La-doped polar orthorhombic ZrO2 (Pca2₁) with La on 6.25% of cation sites and charge-compensating vacancies on 1.56% of O sites, (001) film, +2% epitaxial strain, one Zr30La2O63 SQS supercell / r2SCAN+rVV10 / average dynamical charge of La, Born (transverse): 4.28 e / average dynamical charge of Zr, Born (transverse): 5.34 e / average dynamical charge of O, Born (transverse): -2.68 e
La-doped polar orthorhombic Hf0.5Zr0.5O2 (Pca2₁) with La on 6.25% of cation sites and charge-compensating vacancies on 1.56% of O sites, (111) film, +2% epitaxial strain, one Hf15Zr15La2O63 SQS supercell / r2SCAN+rVV10 / average dynamical charge of La, Born (transverse): 4.27 e / average dynamical charge of Hf, Born (transverse): 5.23 e / average dynamical charge of Zr, Born (transverse): 5.29 e / average dynamical charge of O, Born (transverse): -2.64 e
tetragonal (P42/nmc) HfO2 with La on 12.5% of the cation sites and compensating vacancies on 3.12% of the O sites, with the dopants clustered on neighbouring sites, Hf28La4O62 cell at its equilibrium lattice parameters / r2SCAN+rVV10 (remark: the tetragonal cell is distorted, and is tetragonal only on average) / average dynamical charge of La, Born (transverse): 4.19 e / average dynamical charge of Hf, Born (transverse): 5.20 e / average dynamical charge of O, Born (transverse): -2.62 e
La,F-codoped polar orthorhombic HfO2 (Pca2₁) with La on 3.12% of cation sites and F on 1.56% of anion sites, zero stress, one Hf31LaO63F special quasirandom structure (SQS) / r2SCAN+rVV10 / average dynamical charge of La, Born (transverse): 4.32 e / average dynamical charge of Hf, Born (transverse): 5.19 e / average dynamical charge of O, Born (transverse): -2.60 e / average dynamical charge of F, Born (transverse): -1.58 e
polar orthorhombic (Pca21) HfO2 with La on 12.5% of the cation sites, Ce on 6.25% of the cation sites and compensating vacancies on 3.12% of the O sites, stress-free, one quasi-random Hf26La4Ce2O62 cell / r2SCAN+rVV10 (remark: the polar phase is strongly distorted) / average dynamical charge of La, Born (transverse): 4.25 e / average dynamical charge of Hf, Born (transverse): 5.22 e / average dynamical charge of Ce, Born (transverse): 5.26 e / average dynamical charge of O, Born (transverse): -2.63 e
La- and Ta-codoped o-HfO2 (Pca2₁), La at 6.25% and Ta at 6.25% of the cation sublattice, zero stress, one Hf28La2Ta2O64 special quasirandom structure (SQS) / r2SCAN+rVV10 / average dynamical charge of La, Born (transverse): 4.33 e / average dynamical charge of Hf, Born (transverse): 5.22 e / average dynamical charge of Ta, Born (transverse): 6.19 e / average dynamical charge of O, Born (transverse): -2.61 e
La–Al co-doped polar o-phase ZrO2 (Pca2_1) with La on 3.12% and Al on 3.12% of cation sites, compensated by vacancies on 1.56% of O sites, zero stress, one Zr30LaAlO63 special quasirandom structure (SQS) / r2SCAN+rVV10 / average dynamical charge of La, Born (transverse): 4.26 e / average dynamical charge of Zr, Born (transverse): 5.34 e / average dynamical charge of Al, Born (transverse): 3.38 e / average dynamical charge of O, Born (transverse): -2.67 e
La/Ta co-substituted ZrO2 (monoclinic, P21/c) with cation fractions of 3.12% and 3.12%, respectively, zero stress, one Zr30LaTaO64 special quasirandom structure (SQS) / r2SCAN+rVV10 / average dynamical charge of La, Born (transverse): 4.33 e / average dynamical charge of Zr, Born (transverse): 5.31 e / average dynamical charge of Ta, Born (transverse): 6.32 e / average dynamical charge of O, Born (transverse): -2.66 e